{"formula": "4H-silicon carbide", "case": "complex formed by a vacancy on the Si sublattice and As incorporated on the Si sublattice, most stable geometry for each charge state", "xc": "hybrid DFT (HSE06)", "remark": "not checked against measurements", "lowest principal value of the elastic dipole (positive if it expands the crystal) (charge -3, Fermi level at the valence band top) [eV]": 7.1, "middle principal value of the elastic dipole (positive if it expands the crystal) (charge -3, Fermi level at the valence band top) [eV]": 7.8, "highest principal value of the elastic dipole (positive if it expands the crystal) (charge -3, Fermi level at the valence band top) [eV]": 16.5}
{"formula": "α-quartz silica", "case": "complex formed by a vacancy on the Si sublattice and Hf incorporated on the Si sublattice, most stable geometry for each charge state", "xc": "DD-r²SCAN", "remark": "depends on the cell's size; not checked against measurements", "lowest principal value of the elastic dipole (positive if it expands the crystal) (charge 0) [eV]": -6.9, "middle principal value of the elastic dipole (positive if it expands the crystal) (charge 0) [eV]": 2.7, "highest principal value of the elastic dipole (positive if it expands the crystal) (charge 0) [eV]": 4.4}
{"formula": "gallium nitride (GaN)", "case": "complex formed by P incorporated on the N sublattice and Mg incorporated on the Ga sublattice, most stable geometry for each charge state", "xc": "DD-r²SCAN", "remark": "the pair may not be bound; not checked against measurements", "lowest principal value of the elastic dipole (positive if it expands the crystal) (charge -1, Fermi level at the valence band top) [eV]": 20.9, "middle principal value of the elastic dipole (positive if it expands the crystal) (charge -1, Fermi level at the valence band top) [eV]": 22.1, "highest principal value of the elastic dipole (positive if it expands the crystal) (charge -1, Fermi level at the valence band top) [eV]": 22.1}
{"formula": "monoclinic hafnium oxide", "case": "complex formed by Si incorporated on the Hf sublattice and Sc incorporated on the Hf sublattice, most stable geometry for each charge state", "xc": "DD-r²SCAN", "remark": "not checked against measurements", "lowest principal value of the elastic dipole (positive if it expands the crystal) (charge -1, Fermi level at the valence band top) [eV]": -18.2, "middle principal value of the elastic dipole (positive if it expands the crystal) (charge -1, Fermi level at the valence band top) [eV]": 3.8, "highest principal value of the elastic dipole (positive if it expands the crystal) (charge -1, Fermi level at the valence band top) [eV]": 9.6}
{"formula": "alpha-Al2O3", "sg": "R-3c", "case": "Zn on Al's site next to Zr on Al's site, in its lowest form at each charge", "xc": "HSEsol", "remark": "the supercell may bias an open shell's anisotropy; not checked against measurements", "lowest principal value of the elastic dipole (positive if it expands the crystal) (charge -1, Fermi level at the valence band top) [eV]": 20.1, "middle principal value of the elastic dipole (positive if it expands the crystal) (charge -1, Fermi level at the valence band top) [eV]": 31.3, "highest principal value of the elastic dipole (positive if it expands the crystal) (charge -1, Fermi level at the valence band top) [eV]": 35.1}
{"formula": "HZO (HfZrO4)", "sg": "Pc", "case": "complex formed by Sr incorporated on the Hf sublattice and La incorporated on the Zr sublattice, alloy with ordered site occupancies, energetically preferred defect structure taken separately for each charge", "xc": "DD-r²SCAN", "remark": "not checked against measurements", "lowest principal value of the elastic dipole (positive if it expands the crystal) (charge -1, Fermi level at the valence band top) [eV]": 28.8, "middle principal value of the elastic dipole (positive if it expands the crystal) (charge -1, Fermi level at the valence band top) [eV]": 42.1, "highest principal value of the elastic dipole (positive if it expands the crystal) (charge -1, Fermi level at the valence band top) [eV]": 51.1}
{"formula": "MgO", "sg": "Fm-3m", "case": "B on Mg's site next to Sc on Mg's site, in its lowest form at each charge", "xc": "hybrid DFT (HSE06)", "remark": "not checked against measurements", "lowest principal value of the elastic dipole (positive if it expands the crystal) (charge +2, Fermi level at the valence band top) [eV]": 6.4, "middle principal value of the elastic dipole (positive if it expands the crystal) (charge +2, Fermi level at the valence band top) [eV]": 6.4, "highest principal value of the elastic dipole (positive if it expands the crystal) (charge +2, Fermi level at the valence band top) [eV]": 12.4}
{"formula": "CuAu-I ordered GaInAs2", "sg": "P-4m2", "case": "Sb incorporated on the Ga sublattice, alloy with ordered site occupancies, energetically preferred defect structure taken separately for each charge", "xc": "DD-r²SCAN", "remark": "not checked against measurements", "lowest principal value of the elastic dipole (positive if it expands the crystal) (charge +2, Fermi level at the valence band top) [eV]": 4.2, "middle principal value of the elastic dipole (positive if it expands the crystal) (charge +2, Fermi level at the valence band top) [eV]": 9.3, "highest principal value of the elastic dipole (positive if it expands the crystal) (charge +2, Fermi level at the valence band top) [eV]": 9.3}
{"formula": "zinc oxide (ZnO)", "case": "complex formed by Li in an interstitial position and Li incorporated on the Zn sublattice, most stable geometry for each charge state", "xc": "DFT (r2SCAN)", "remark": "not checked against measurements", "lowest principal value of the elastic dipole (positive if it expands the crystal) (charge 0) [eV]": 1.4, "middle principal value of the elastic dipole (positive if it expands the crystal) (charge 0) [eV]": 1.9, "highest principal value of the elastic dipole (positive if it expands the crystal) (charge 0) [eV]": 2.9}
{"formula": "tungsten (W)", "case": "complex formed by a monovacancy and a substitutional Au atom, most stable configuration on the diffusion path", "xc": "RPBE", "remark": "the same calculation in PBEsol missed its lab check", "lowest principal value of the elastic dipole (positive if it expands the crystal) [eV]": -11.3, "middle principal value of the elastic dipole (positive if it expands the crystal) [eV]": -6.8, "highest principal value of the elastic dipole (positive if it expands the crystal) [eV]": -6.8}
{"formula": "rhombohedral LaAlO3", "sg": "R-3c", "case": "Hf on Al's site next to Sr on La's site, in its lowest form at each charge", "xc": "hybrid DFT (HSE06)", "remark": "rough, as the host's stress is far from linear; not checked against measurements", "lowest principal value of the elastic dipole (positive if it expands the crystal) (charge 0) [eV]": 18.6, "middle principal value of the elastic dipole (positive if it expands the crystal) (charge 0) [eV]": 19.6, "highest principal value of the elastic dipole (positive if it expands the crystal) (charge 0) [eV]": 20.4}
{"formula": "cubic diamond (carbon)", "case": "complex formed by a substitutional Ge atom and a substitutional Be atom, most stable geometry for each charge state", "xc": "hybrid DFT (HSE06)", "lowest principal value of the elastic dipole (positive if it expands the crystal) (charge -1, Fermi level at the valence band top) [eV]": 24.3, "middle principal value of the elastic dipole (positive if it expands the crystal) (charge -1, Fermi level at the valence band top) [eV]": 45.3, "highest principal value of the elastic dipole (positive if it expands the crystal) (charge -1, Fermi level at the valence band top) [eV]": 45.3}